DFT results

PBEsol on rescaled r²SCAN geometries predicts that carbon trapped by the ruthenium vacancy in RuTi (No. 221) (C neighbouring 1 Ru and 4 Ti, vacancy creation included, C dissolved from diamond, Ru removed to its elemental phase) (remark: not checked against measurements) has a solution energy (without zero-point energy) of 3.15 eV.

PBEsol on HSE06 geometries gives interstitial H (charge -1; 3.3 Å into the Si0.5Ge0.5 from the interface; nearest its centre are H at 0.0 Å, Si at 1.7 Å and Si at 2.3 Å) in a stack of SiO<sub>2</sub>/Si<sub>0.5</sub>Ge<sub>0.5</sub>(001) system with the in-plane lattice parameter fixed to that of Si (remark: atoms' shifts narrowly missed their lab check; one small model of the interface; the alloy is an ordered stand-in) an initial-state Si 2p binding-energy shift caused by the defect (one atom 1.7 Å from the defect's centre) of -0.78 eV, an initial-state Si 2p binding-energy shift caused by the defect (one atom 2.3 Å from the defect's centre) of -0.38 eV, an initial-state Si 2p binding-energy shift caused by the defect (one atom 2.5 Å from the defect's centre) of -0.57 eV, an initial-state Ge 2p binding-energy shift caused by the defect (one atom 2.6 Å from the defect's centre) of -0.38 eV, an initial-state Si 2p binding-energy shift caused by the defect (one atom 2.6 Å from the defect's centre) of -0.35 eV and an initial-state Ge 2p binding-energy shift caused by the defect (one atom 2.7 Å from the defect's centre) of -0.47 eV.

HSE06 predicts that the complex formed by a C dopant on an O site and a W dopant on a Hf site in monoclinic hafnium dioxide (charge -2, spin 1, on the O site with 4 Hf at a mean 2.20 Å, about C1 symmetry, nucleus: Hf with 6 O at 2.08 to 2.30 Å and 1 C at 2.10 Å, 3.88 Å from the atom with the most spin) has a net spin on the atom (in its Voronoi cell) of 0.055 electrons, a net s spin on the atom (in its PAW sphere) of 0.001 electrons, a net p spin on the atom (in its PAW sphere) of 0.002 electrons and a net d spin on the atom (in its PAW sphere) of 0.049 electrons.

RPBE on rescaled r²SCAN geometries predicts that the W_Ru-C_i pair in ruthenium metal (No. 194) (supercell of 96 sites, pair distance 3.60 Å, 2 shared host neighbours, C with 6 neighbouring Ru) (remark: not checked against measurements) has a binding energy (positive if they attract) of 0.036 eV.